Simulation summary

## ZnCd2Al3Bi3Te3 in Cm
rev-vdW-DF2 results
remark: doubtful: it includes the strain energy of another functional's geometry
formation energy referenced to the R3m phases of CdAlBiTe and ZnAlBiTe: -1.122 meV/atom